Within DFT-PBEsol, the neutral Co vacancy (V$_{Co}$) in Co$_{2}$ZrSi$_{2}$ (I4/mmm) (pure-element reservoirs, 25-atom supercell) is found to have a defect formation enthalpy ΔH$_{f}$ of 1.59 eV.
A neutral Ge-on-Si antisite defect (Ge$_{Si}$) in Ti$_{3}$Co$_{3}$GeSi$_{2}$ (P31m) (pure-element reservoirs, 27-atom supercell) was studied in DFT-PBEsol, where its defect formation enthalpy ΔH$_{f}$ equals 0.52 eV.
A neutral vacant selenium site (site 1 of 2) in ordered In₀.₅Ga₀.₅AlSe₃ (R3) (30-atom host supercell, chemical potentials taken from the elemental phases) was studied in rev-vdW-DF2 (remark: doubtful: it includes the strain energy of another functional's geometry), where its defect formation enthalpy ΔH$_{f}$ equals 1.66 eV.
A neutral Si-on-Ge antisite defect (Si$_{Ge}$) (3-fold site) in Ge$_{2}$Si$_{3}$C$_{3}$Sn$_{2}$ (P3m1) (pure-element reservoirs, 30-atom supercell) was studied in DFT-PBE, where its defect formation enthalpy ΔH$_{f}$ equals -0.19 eV.
Neutral interstitial F (F$_{i}$) in VS$_{2}$ (P6$_{3}$/mmc) (S-rich environment, 24 atoms per supercell) was studied in PBE+D3(BJ), where its defect formation enthalpy ΔH$_{f}$ equals -1.25 eV.
Within rev-vdW-DF2, a neutral I-on-As antisite defect (I$_{As}$) in MoAsI (P6$_{3}$mc) (pure-element reservoirs, 24-atom supercell) is found to have a defect formation enthalpy ΔH$_{f}$ of 0.18 eV.
Within DFT (LDA), a neutral Se vacancy (3-fold site) in Sb6SSe4Te4 (Cm) (30-atom cell, from the pure elements) (remark: doubtful: it includes the strain energy of another functional's geometry) is found to have a defect formation enthalpy ΔH$_{f}$ of 1.70 eV.
A neutral Ti-on-Ba antisite defect (Ti$_{Ba}$) in rhombohedral BaTiO$_{3}$ (pure-element reservoirs, 35-atom supercell) was studied in DFT-PBEsol, where its defect formation enthalpy ΔH$_{f}$ equals 3.13 eV.
Within MACE-MPA-0 (machine-learned potential), the neutral C vacancy (V$_{C}$) (site 1 of 5) in 15R-SiC (R3m) (Si-rich environment, 40 atoms per supercell) is found to have a defect formation enthalpy ΔH$_{f}$ of 2.64 eV.
Within DFT-PBEsol, a neutral Au-on-Na antisite in Na4MgAu (I422) (24-atom cell, from the pure elements) is found to have a defect formation enthalpy ΔH$_{f}$ of -0.53 eV.
Within vdW-DF-cx, a neutral S-on-Se antisite defect (S$_{Se}$) (site 2 of 3) in In$_{4}$Se$_{3}$S (P3m1) (pure-element reservoirs, 32-atom supercell) (remark: doubtful: it includes the strain energy of another functional's geometry) is found to have a defect formation enthalpy ΔH$_{f}$ of -0.21 eV.
Within SevenNet-0+D3(BJ) (machine-learned potential), a neutral P-on-In antisite defect (P$_{In}$) (site 6 of 6) in In$_{2}$PAs (Pm) (pure-element reservoirs, 24-atom supercell) is found to have a defect formation enthalpy ΔH$_{f}$ of 1.00 eV.
Within DFT-PBEsol, a neutral Sb-on-As antisite defect (Sb$_{As}$) (site 2 of 2) in Al$_{2}$AsSb (C222) (pure-element reservoirs, 24-atom supercell) is found to have a defect formation enthalpy ΔH$_{f}$ of 0.80 eV.
A neutral Na vacancy in Na2CaOF2 (P4/mmm) (24-atom cell, from the pure elements) was studied in optB88-vdW, where its defect formation enthalpy ΔH$_{f}$ equals 3.36 eV.
The neutral Nb vacancy (V$_{Nb}$) in TiNbB$_{2}$ (Amm2) (pure-element reservoirs, 28-atom supercell) was studied in LAK (remark: doubtful: it includes the strain energy of another functional's geometry), where its defect formation enthalpy ΔH$_{f}$ equals 5.01 eV.
A neutral In-on-Cu antisite (site 2 of 4) in InCu7O4 (C2/m) (36-atom cell, from the pure elements) was studied in optB88-vdW (remark: doubtful: it includes the strain energy of another functional's geometry), where its defect formation enthalpy ΔH$_{f}$ equals 0.13 eV.
A neutral Pb vacancy (next to 4 S and 2 Te) in Pb5S4Te (I4/m) (30-atom cell, from the pure elements) was studied in PET-OMat-S (machine-learned potential), where its defect formation enthalpy ΔH$_{f}$ equals 1.49 eV.
Within revPBE, a neutral Ta vacancy in TaAl (R-3m) (32-atom cell, Ta-rich) (remark: doubtful: it includes the strain energy of another functional's geometry) is found to have a defect formation enthalpy ΔH$_{f}$ of 1.96 eV.
A neutral Sb-on-In antisite defect (Sb$_{In}$) in InGaAsSb (Pmm2) (pure-element reservoirs, 32-atom supercell) was studied in DFT (LDA) (remark: doubtful: it includes the strain energy of another functional's geometry), where its defect formation enthalpy ΔH$_{f}$ equals 1.36 eV.
A neutral Al-on-Sc antisite (site 1 of 2) in Sc4AlN5 (R-3m) (40-atom cell, from the pure elements) was studied in DFT-PBE, where its defect formation enthalpy ΔH$_{f}$ equals 2.13 eV.
Within r²SCAN+D4, a neutral Sb-on-Ga antisite (site 1 of 3) in In3Ga3As5Sb (P3m1) (48-atom cell, from the pure elements) (remark: doubtful: it includes the strain energy of another functional's geometry) is found to have a defect formation enthalpy ΔH$_{f}$ of 1.85 eV.
The neutral Ni vacancy (V$_{Ni}$) in ScNi$_{2}$Si$_{2}$ (I4/mmm) (pure-element reservoirs, 25-atom supercell) was studied in DFT-PBE, where its defect formation enthalpy ΔH$_{f}$ equals 1.48 eV.
Within DFT-r2SCAN, a neutral Li vacancy (14-fold site) in LiH2N (C2) (32-atom cell, from the pure elements) (remark: doubtful: it includes the strain energy of another functional's geometry) is found to have a defect formation enthalpy ΔH$_{f}$ of 3.68 eV.
Within DFT-PBE, a neutral O vacancy in AgFeC2O6 (R-3) (30-atom cell, from the pure elements) (remark: not the ground state) is found to have a defect formation enthalpy ΔH$_{f}$ of 3.34 eV.